r2SCAN+rVV10 gives the reaction MoCl5 → MoCl4* + Cl* at a full inhibitor layer of HCOOH (bound by HCOOH → CHO2* + ½ H2; 7.2 per nm²) on bare Mo(110) (1.54 nm² cell) (remark: the inhibitors move aside, over an unknown barrier) a reacting Mo-Cl distance at the transition state (shorter of two) of 2.64 Å and a reacting Mo-Cl distance at the transition state (longer of two) of 2.80 Å.
r2SCAN+rVV10 predicts that the reaction MoO2Cl2 → MoO2Cl* + Cl* at a full inhibitor layer of thiophene (bound by thiophene → C4H3S* + ½ H2; 3.9 per nm²) on bare TiN(100) (1.78 nm² cell) (remark: an unconfirmed saddle; other bonds change too) has a reacting Mo-Cl distance at the transition state of 3.28 Å, a reacting Mo-Ti distance at the transition state of 3.60 Å and a reacting Cl-Ti distance at the transition state of 2.30 Å.
r2SCAN+rVV10 predicts that the reaction MoOCl4 → MoOCl3* + Cl* at a full inhibitor layer of acetylacetone (enol) (bound by Hacac → C5H7O2* + ½ H2; 2.7 per nm²), less one molecule per cell, on clean (110) surface of tungsten (supercell area of 1.48 nm²) has a reacting Mo-Cl distance at the transition state of 2.59 Å, a reacting Mo-W distance at the transition state of 3.10 Å and a reacting Cl-W distance at the transition state of 2.53 Å.